First-principles data

NbWSe₄ (P-3m1, No. 164), substitutional vanadium on the tungsten site, 1 out of 6 / PBE+D3(BJ) / substitution energy E_sub: -0.3 eV
WAsBr, P substituting for As in a sheet, under +2% of biaxial strain in its plane, 1 in 12 / PBEsol / substitution energy E_sub: -0.2 eV
PbGe (P3m1, No. 156), substitutional silver on the lead site (Ag_Pb) (site 1 of 3), 1 out of 12 / optB88-vdW (remark: doubtful: it includes the strain energy of another functional's geometry) / substitution energy E_sub: 0.5 eV
SnMgTiTe₄, substitutional gold on the tin site (Au_Sn) in a sheet, 1 out of 4 / MACE-MPA-0 (machine-learned potential) / substitution energy E_sub: 0.6 eV